Simulation summary

[MACE-MPA-0 (machine-learned potential)] TiPt₃SiGe in P-6m2: lowest optical phonon at the zone centre (negative if imaginary) = -102.2 cm⁻¹
[PET-MAD-S 1.6+D3(BJ) (machine-learned potential)] ZrSn₂S₄Se₂ in C2/m: lowest optical phonon at the zone centre (negative if imaginary) = 40.53 cm⁻¹
[EAM (force field)] Fe₁₄CoPt in I4/mmm: lowest optical phonon at the zone centre (negative if imaginary) = 107.3 cm⁻¹
[rev-vdW-DF2] ordered Ge₀.₅Si₀.₅C in R3m: lowest optical phonon at the zone centre (negative if imaginary) = 167.5 cm⁻¹